According to DD-PBE0 on HSE06 geometries, W on Hf's site next to a vacancy of O in HfZrO4 (space group Pc) (polar orthorhombic phase, Hf and Zr in alternate (001) planes, charge 0, spin 1, on the O site with 2 Hf and 2 Zr at a mean 2.19 Å, about C1 symmetry, nucleus: Zr with 6 O at 2.04 to 2.36 Å, 3.3 Å from the atom with the most spin) (remark: hardly checked against measurements for such a metal; the isotropic part is numerically unsure by about 3 MHz; the isotropic part lacks core polarization) has a ⁹¹Zr isotropic hyperfine coupling constant of 6.45 MHz.

At the RPBE on r2SCAN geometries level, substitutional Pd on the Ir site in amorphous Ir₄₅Ta₅₅ (mean over sites) (remark: not checked against measurements; a learned potential made the glass; only 2 sites gave a value) shows an E_sub with μ_Pd and μ_Ir set to the bulk elements of 0.52 eV.

According to r2SCAN+rVV10, a polar o-phase (Pca21) HfO₂ (100) film with 6 layers of metal ions and vacuum on both sides (polar axis c, 1×2 cell, bare, doped with 1 La for Hf and 1 F for O per 51 Å² cell, dopants in the outermost cation layer) (remark: not checked against measurements; the doped film is only metastable; the k-mesh can miss a band edge) has an E_vac − E_VBM at the surface closest to the dopants of 6.66 eV, an ionisation energy of the far face of 7.67 eV, an electron affinity (E_vac − EC), near-dopant face of 2.36 eV, an electron affinity (EA) at the face farther from the dopants of 3.37 eV and a calculated band gap (counting any surface states) of 4.30 eV.

At the r2SCAN level, an extra Hf atom in amorphous Pd80Si20 (relaxed from the largest voids, mean over sites) (remark: a learned potential made the glass) shows a Bader charge of Hf at the saddle point of the lowest-barrier hop of 1.83 e, a QTAIM atomic volume of Hf at the saddle point of the hop with the smallest migration barrier of 12.3 Å³, a m_Hf at the transition state (TS) of the lowest-barrier hop of 0 μB and a minimum Hf–neighbour separation at the saddle point of the most facile hop of 2.52 Å.

According to r2SCAN, a Zn atom (bonded to 4 O; 3.03 Å from the defect) at interstitial H (charge +1; as a hydroxyl; nearest metals Ga at 2.5 Å, In at 2.7 Å, In at 3.0 Å, Zn at 3.0 Å and Ga at 3.1 Å) in amorphous oxide with a metal composition of In:Ga:Zn = 1:2:1 (remark: such values missed their lab check; a learned potential made the glass; the sign means little, as η is near 1) has a ⁶⁷Zn quadrupole coupling constant (C_Q) of -18.9 MHz and a ηQ of 0.96.

At the r2SCAN level, H interstitial defect in amorphous Ga₂O₃ (Fermi level at the conduction band minimum, against ½H2) (remark: a learned potential made the glass; the activation energy is too high, to judge by measurements) shows a standard deviation over samples of the lowest formation energy plus long-range migration barrier, charge +1 of 0.12 eV.

According to r2SCAN+rVV10, the reaction Si-H* + Y(MeCp)3 → Si-Y(MeCp)2* + MeCpH (ligand exchange on a hydrogen-ended surface) on Si(100)-(2×1) with a monolayer of hydrogen (one H on every dimerized Si) (1.18 nm² cell) (remark: its k-points omit Γ, so the gap may be too wide) has a slab HOMO energy vs. vacuum before reaction of -5.26 eV, a lowest unoccupied energy level of the starting slab with respect to vacuum of -3.56 eV and a slab HOMO energy vs. vacuum after reaction (any gas-phase product removed) of -4.30 eV.

According to optB88-vdW//rev-vdW-DF2, CH₃CH₂CH₃* → CH₃CH₂CH₂* + H* on Pt(111) (remark: the same calculation in rev-vdW-DF2 missed its lab check) has a forward barrier Ea,fwd, referenced to the adsorbed reactant of 0.76 eV and an ETS − E(gas-phase reactant) of 0.25 eV.

At the transition-state theory on r2SCAN+rVV10 level, the reaction Se-Se + H2O → Se-OH + H-Se of one molecule with one Se-Se bond in non-crystalline As₂Se₃ (at one 2.36 Å bond picked as typical, with the attacked Se bonded to 1 Se and 1 As, and the leaving Se to 1 Se and 1 As at an angle of 108° to the bond) (remark: not checked against measurements; a learned potential made the glass; the highest of 2 saddles; no tunnelling or back reaction) shows a log10 of the attempt frequency in s⁻¹ at 900 °C, including the zero-point energy factor of 12.3.

At the level of a mean-field microkinetic model on optB88-vdW//rev-vdW-DF2 (worse than guessing on published processes), thermal ALD of MoSi2 on Si-terminated hexagonal MoSi2(10-11) from Mo(N(CH3)2)4, then SiH3Cl (doses: 10 Pa for 2 s then 100 Pa for 10 s, with 5 s purges) (remark: this model missed its lab check; growth from the precursor alone may be false; the model has no sink for the precursor's carbon, so any that stays limits growth; saturation is unsure, as dense layers rebuild the surface; unlimited, CVD-like growth from an endless supply of gas, with solid Si3N4 favoured; the amount may depend on the film's assumed reach; the precursor alone deposits more if its residues can form a compound) shows a net Mo atom uptake per ALD cycle at 400 °C of 340 atoms/nm² and a net Si atom uptake per ALD cycle at 400 °C of 520 atoms/nm².

According to LAK on r2SCAN geometries, a Ga atom (bonded to 4 O; 3.24 Å from the defect) at an O vacancy with one H 4.2 Å away (charge -1; as H on metal; the missing O was bonded to 2 In, 1 Ga and 1 Zn; the metals nearest to the vacant site are In at 1.6 Å, In at 2.0 Å, Zn at 2.2 Å, Ga at 3.3 Å and Ga at 3.4 Å) in amorphous InGaZnO₄ (a-InGaZnO₄) (remark: such values missed their lab check; a learned potential made the glass; metals trap two of the electrons, and in HSE06 such forms are almost never as stable as charge +1) has a gallium-71 quadrupolar coupling C_Q of 25.2 MHz.

According to LDA + Kubo-Greenwood on PBEsol geometries, randomly distributed Ge_Al substitutional defects in nickel monoaluminide (space group Pm3̄m, cubic) (11.8 per 100 lattice sites, or 24% of the Al sites, atoms at rest, averaged over directions) has a residual electrical resistivity of 6.9 μΩ-cm and a concentration-normalised residual resistivity of the defects of 0.59 μΩ cm per % of sites.

At the PBEsol on rescaled r2SCAN geometries level, a free-standing 0.71 nm thick (111) film of Au (space group Fm-3m) (3 atomic layers, with 6.8 H atoms/nm² adsorbed in an ordered layer on the top face) (remark: not checked against measurements) shows a surface binding energy per adsorbed H atom with respect to ½ H₂ (negative if favourable, not ZPE-corrected) of -0.03 eV.

At the rev-vdW-DF2//r2SCAN+rVV10 level, the reaction 1/2 S2(g) → S(surface) on initially bare NiSi(010), in the setting Pnma, whose b is the shortest axis, after adsorbing 0.9 S per nm² (1.13 nm² cell) (remark: not checked against measurements; a rebuilt layer, which a real surface needn't reach; the starting surface has a lower form) shows an integral reaction energy at this coverage, averaged from zero coverage of -2.65 eV.

At the r2SCAN level, an O atom (bonded to 1 In, 1 Ga and 2 Zn; 3.76 Å from the defect) at interstitial H (charge -1; as a hydroxyl; nearest metals In at 2.5 Å, In at 2.6 Å, Zn at 2.6 Å, Zn at 2.7 Å and Zn at 2.7 Å) in amorphous oxide with a metal composition of In:Ga:Zn = 3:1:2 (remark: not checked against measurements; a learned potential made the glass; metals trap two of the electrons, and in HSE06 such forms are almost never as stable as charge +1; includes a lasting rearrangement of the glass; without the cell's charged background, about 0.2 eV higher per unit of positive charge; with the core hole its sign may differ) shows an O 1s BE shift (initial state only) vs. mean O BE of the defect-free film of 0.37 eV and an initial-state contribution to the O 1s binding energy shift, referenced to the same atom with no defect present of 0.27 eV.

According to r2SCAN+rVV10, a surface O atom (bonded to H and Si, and to W of the adsorbate; donating an H bond to O; 0.2 Å below the adsorbate-free surface's top heavy atom) beside intact adsorbed WCl5 on α-cristobalite SiO₂(101) surface with 4.9 single silanol groups per nm² (coverage 0.61 per nm²) has an O–H bond length of 0.99 Å, an O–Si bond length of 1.68 Å, a surface–adsorbate O–W bond length of 2.24 Å and a H-to-acceptor separation in the H bond donated to oxygen of 1.98 Å.

At the r2SCAN on HSE06 geometries level, an iridium-for-gallium substitution (Ir_Ga) in wurtzite gallium nitride (charge 0, spin 1, about Cs symmetry, nucleus: Ga with 4 N at 1.93 to 1.95 Å, 3.15 Å from the atom with the most spin, mean of 2 alike) (remark: the isotropic part lacks core polarization; in a test radical the isotropic part was over 25% off the all-electron value) shows an A_iso(⁶⁹Ga) of 8.86 MHz and a ⁶⁹Ga anisotropic hyperfine parameter b (A∥ = a + 2b) of -1.12 MHz.

According to HSE06 on r2SCAN geometries, substitutional Pt on the Ge site at the 30° Shockley partial dislocation in germanium (space group Fd3̄m, cubic) (Burgers vector 1/6⟨112⟩, line along ⟨110⟩, glide plane (111), core structure: glide set, with its core atoms paired along the line, one defect per 16.1 Å of line) (remark: not checked against measurements; an electronic state is unsure) has a thermodynamically stable defect charge state at the core, midgap Fermi level of -1 e, a ground-state charge of the defect in bulk material away from the dislocation, EF at the middle of the band gap of 0.00 e, a 0/-1 charge-state transition energy at the dislocation core, referenced to the bulk valence band edge of 0.30 eV, a -1/-2 charge-state transition energy at the dislocation core, referenced to the bulk valence band edge of 0.44 eV, a (+1/0) transition level above the bulk valence band maximum for the defect in bulk material of 0.08 eV and a (0/-1) transition level above the bulk valence band maximum for the defect in bulk material of 0.47 eV.

According to harmonic transition-state theory on r2SCAN+rVV10//rev-vdW-DF2, the surface step Co(CH₂CHCH₂)(CO)₃* + H* → Co(CO)₃* + CH₃CHCH₂* on the Co/Si-terminated (110) face of CoSi₂ (remark: the same calculation in rev-vdW-DF2 missed its lab check on barriers; the path may rise further; only an estimate, as no saddle converged) has a log10 of the reverse rate constant in s⁻¹ at 300 °C, per site at unit coverages of -17.5.

At the r2SCAN level, the O atom (of those within 4 Å) whose 1s level changes most at an O vacancy holding one H (charge -1; with two electrons trapped on metals) in amorphous oxide with a metal composition of In:Ga:Zn = 1:3:6 (remark: such values missed their lab check; a learned potential made the glass; some sites may ionize in a larger cell; some sites aren't minima in HSE06; some sites include a lasting rearrangement of the glass; most sites are probably less stable than at charge +1) shows a mean magnitude of the ¹⁷O quadrupolar coupling constant C_Q over 31 sites of 3.44 MHz, a ¹⁷O C_Q magnitude (min of 31 sites) of 1.07 MHz, a greatest magnitude of C_Q = e²qQ/h for ¹⁷O among 31 sites of 5.80 MHz, a ¹⁷O C_Q magnitude std. dev. (1σ, 31 sites) of 1.44 MHz, a mean abs(C_Q) of ¹⁷O bonded to 2 Ga and 1 Zn (4 sites) of 4.55 MHz and a mean abs(C_Q) of ¹⁷O bonded to 1 Ga and 2 Zn (6 sites) of 4.70 MHz.

At the HISS level, V_In near the interface of coherently strained In₀.₅Ga₀.₅As on InP(001) (6.7 Å into the InP from interface 1, at a site bonded to 4 P) (remark: one site in one model; one charge is only metastable; the defect moves or rebonds away from this site; not converged with the cell's size; the same calculation in HSE06 missed its lab check) shows a (0/-1) charge transition level above the VBM of In₀.₅Ga₀.₅As of 1.00 eV.

According to DD-r2SCAN, Ga on As's site next to Mg on Ga's site in zinc-blende GaAs (space group F-43m) (in its lowest form at each charge) has a min eig(Pij), elastic dipole tensor, q = +3, EF − E_VBM = 0 (positive for expansion) of 10.4 eV, an intermediate principal component of the defect elastic dipole in charge state +3, Fermi energy at the valence-band maximum, positive for a defect that expands the host of 10.7 eV and a largest principal value of the elastic dipole tensor in charge state +3 with the Fermi level at the VBM (positive for lattice expansion) of 10.7 eV.

According to r2SCAN+rVV10, Sr-substituted m-phase Hf₀.₅Zr₀.₅O₂ (P21/c) with a Sr cation fraction of 3.12% and a compensating O-vacancy fraction of 1.56% (clamped to the polar phase's (111) plane at +2% biaxial strain, in its own lowest orientation, one quasi-random Zr16Hf15SrO63 cell) (remark: not checked against measurements) has an energy above the polar Pca2_1 film of -5.3 meV per formula unit.

At the RPBE level, lithium at the Σ5 (310)[001] symmetric tilt grain boundary in fcc copper (one solute atom per 0.81 nm²) (remark: the same calculation in r2SCAN missed its lab check) shows an impurity segregation energy from substitutional solution in bulk copper, energetically most favourable site (negative if bound) of -0.40 eV.

According to ωB97M-V/C-PCM//B3LYP-D4, the aqueous oxidation of the Ge-Ge bond of GeH3-GeH3 (a cluster model of germanium) by H2O2 with HF (3 further explicit waters, etchant at 1 mol/L, its parts already together, one-step oxidation) (remark: this method missed its lab check; the change with temperature is unreliable; B3LYP-D4 and ωB97M-V disagree, so the saddle may be misplaced; probably too high, as this functional overestimates saddles with a long O-O bond; ωB97M-V's barriers for Ge and SiGe are far above those from measured etch rates) has a decadic logarithm of the Eyring–Polanyi rate per bond in s⁻¹ at 80 °C with the pre-formed etchant complex at 1 mol dm⁻³ of -13.9.

According to PBEsol ΔSCF on r2SCAN+rVV10 geometries, a C atom (in C4H12NSi; bonded to 3 H and Si) of reacted SiMe2(NMe2)2 (split into C4H12NSi (on Ta) and C2H6N (on Ta)) on bare θ-TaN(0001), ending in Ta (coverage 1.12 per nm²) (remark: not checked against measurements; the surface is metastable, as it has a lower form; other products may be lower; the hole is probably overscreened in this small cell) has a vacuum-referenced C 1s binding-energy shift (work function of the adsorbate-free surface added) vs. gas-phase SiMe2(NMe2)2 (C bonded to 3 H and Si) of 0.00 eV.

According to rev-vdW-DF2, an ordered monolayer of the thiol C11H22S (R-SH → RS* + ½ H2, R = undec-10-enyl) on bare Al(111) surface (4.84 molecules per nm², 1 per cell) (remark: this kind of calculation missed its lab check) has a molecular layer thickness, taken as the vertical distance from the uncoated surface's top atom to the layer's top atom, H not counted of 13.6 Å.

According to r2SCAN, a Ga atom (bonded to 4 O; 3.64 Å from the defect) at interstitial H (charge +1; as a hydroxyl; nearest metals Ga at 2.3 Å, In at 2.6 Å, In at 2.8 Å, Ga at 3.1 Å and In at 3.2 Å) in amorphous oxide with a metal composition of In:Ga:Zn = 2:1:1 (remark: such values missed their lab check; a learned potential made the glass; includes a lasting rearrangement of the glass) has a gallium-71 quadrupolar coupling C_Q of 15.5 MHz and a ηQ of 0.34.

At the optB88-vdW//rev-vdW-DF2 level, the reaction Ti(N(CH3)2)2Cl2* → Ti(CH3NCH2)(N(CH3)2)Cl2* + H* on Al-terminated γ-TiAl(110) precovered with 6.6 H per nm² (1.37 nm² cell) (remark: the same calculation in rev-vdW-DF2 missed its lab check on clean surfaces' barriers; the layer rearranges into a lower form than its reference; the layer has a lower arrangement that the search missed; counts from the reactant's rearranged layer; the top may be too high, as its layer is in a higher form than the reactant's) shows a forward barrier Ea,fwd, referenced to the adsorbed reactant of 1.71 eV.

At the HSE06 + one-dimensional multiphonon theory level, the germanium-vacancy pair (Ge_Al–V_N) in wurtzite aluminum nitride (space group P6₃mc, hexagonal) (net spin 0 μB at charge -2 and 1 μB at charge -3) (remark: such values missed their lab check badly, and real capture can be far faster) shows an electron capture cross-section σn at room temperature via direct multiphonon emission, defect charge q = -2 before capture of 6.9e-20 cm², an electron capture cross-section σn at 150 K via direct multiphonon emission, defect charge q = -2 before capture of 5.2e-21 cm², an electron capture cross-section σn at 450 K via direct multiphonon emission, defect charge q = -2 before capture of 2.1e-19 cm², a Cn (300 K, direct multiphonon capture, defect charge q = -2 before capture) of 1.5e-12 cm³/s and an apparent activation energy for thermally activated electron capture, from σn(T) near 300 K, capture at charge -2 of 0.08 eV.

According to r2SCAN on r2SCAN+rVV10 geometries, a C atom (in C8H21N3Ta; bonded to 2 H, N and C; one of 2 alike) of the adsorbed product of the step N-Ta(NtBu)(NEt2)2* + NH3 → N-Ta(NtBu)(NH2)(NEt2)* + HNEt2 (earlier: Ta(NtBu)(NEt2)3 binds at N-H and loses NEt2 as HNEt2) on β-Si3N4(0001) with 6.0 NH2 and 6.0 NH per nm² (coverage 0.67 per nm²) (remark: the product may have lower forms) has an initial-state Bader charge of C (no core hole) of 0.42 e, a net Bader charge of the core-ionized carbon atom, core-hole charge included of -0.73 e, a ΔN_Bader of the adsorbate (core-hole state minus ground state, overestimates charge transfer) of 0.11 and a CLS_max − CLS_min for C 1s over like atoms (initial state) of 0.16 eV.

According to harmonic transition-state theory on rev-vdW-DF2, the reaction Ru(CH2CHCHCH2)(PhEt)* → Ru(PhEt)* + CH2CHCHCH2* on Ru(0001) precovered with 3.8 NH per nm² (1.59 nm² cell, PhEt: ethylbenzene) (remark: this method missed its lab check on clean surfaces' barriers; the barrier may be far too high, as the path may not begin at the reactant's lowest pose; DFT didn't follow the whole path; may be too fast, as any rise to the separated fragments isn't counted) has a common logarithm of the reaction probability per surface collision from the gas phase at 300 °C, layer blocking not included of 0.0.